{"formula": "V12NiGa3", "sg": "Pmmm", "xc": "DFT-r2SCAN", "⟨V_Bader⟩(V) [Å^3]": 12.1, "⟨V_Bader⟩(Ni) [Å^3]": 16.2, "⟨V_Bader⟩(Ga) [Å^3]": 17.1}
{"formula": "BaHfRuO6", "sg": "P312", "xc": "DFT-r2SCAN", "⟨V_Bader⟩(Ba) [Å^3]": 25.9, "⟨V_Bader⟩(Hf) [Å^3]": 10.2, "⟨V_Bader⟩(Ru) [Å^3]": 9.4, "⟨V_Bader⟩(O) [Å^3]": 15.9}
{"formula": "Cu3Si", "sg": "Pm-3m", "xc": "DFT-r2SCAN", "⟨V_Bader⟩(Cu) [Å^3]": 11.1, "⟨V_Bader⟩(Si) [Å^3]": 13.3}
{"formula": "ScRh8", "sg": "I4/mmm", "xc": "DFT-r2SCAN", "⟨V_Bader⟩(Sc) [Å^3]": 9.1, "⟨V_Bader⟩(Rh) [Å^3]": 14.9}